Computed values

am-InGaZnO₄, H atom (neighbours In at 1.91 Å (which has 4 O), In at 1.95 Å (5 O); nearest O at 2.53 and 2.54 Å) at an O vacancy holding one H (charge +1; as H on metal; the missing O was bonded to 3 In and 1 Ga; nearest metals In at 1.9 Å, In at 2.1 Å, Ga at 2.4 Å, In at 2.4 Å and Ga at 3.3 Å); r2SCAN (remark: such values missed their lab check, which had only other elements; a learned potential made the glass; includes a lasting rearrangement of the glass); ²H quadrupolar coupling constant (C_Q) 0.057 MHz; asymmetry parameter of the nuclear quadrupole interaction 0.22